Si(100)-(2×1):H with one H on each dimer atom, etch step (*Si)2(*SiH)SiH + CF2(g) → (*Si)2SiH-CF2-*SiH (CF2 inserting into the Si-Si dimer bond), in-plane supercell area: 1.18 nm2 / HSE06-D3(BJ)//r2SCAN+rVV10 (remark: not checked against measurements) / E_ads of the reactant prior to reaction (more negative = stronger binding): -0.15 eV / reaction energy referenced to the separated reactants: -2.41 eV
hydroxylated (101) surface of α-cristobalite SiO2, 4.9 OH nm⁻², all single silanols, reaction O-TaCl4* + NH3 → O-TaCl3(NH2)* + HCl (co-reactant's ligand exchange; following O-H* + TaCl5 → O-TaCl4* + HCl; the grafted Ta is bonded to one O and one OH of the surface), 1.63 nm² simulation cell / rev-vdW-DF2//r2SCAN+rVV10 (remark: not checked against measurements) / adsorption energy before reaction, E(adsorbed) − E(separated): -1.40 eV / net reaction energy including product desorption, from separated reactants to separated products: 0.40 eV / energy of reaction from isolated reactants to isolated products, at the best site identified: 0.36 eV / product-complex energy relative to the separated reactants (products adsorbed, not yet desorbed): 0.05 eV / desorption energy of the gas-phase product: 0.35 eV